| Compound | Symmetry | Case | Method | Remark | ΔE vs. lowest-energy terrace site [eV] |
|---|---|---|---|---|---|
| Cu | Fm-3m | adsorbed atomic B on the (100) surface, unreconstructed, with the step along [011], on the vicinal (9 -1 1) surface with terraces 11.4 Å wide, one B per 7.6 Å of step, with B at the step, bonded to 2 Cu of the step's foot, 2 Cu of the terrace and 1 Cu of the step's edge | RPBE on rescaled PBEsol geometries | not checked against measurements | 0.02 |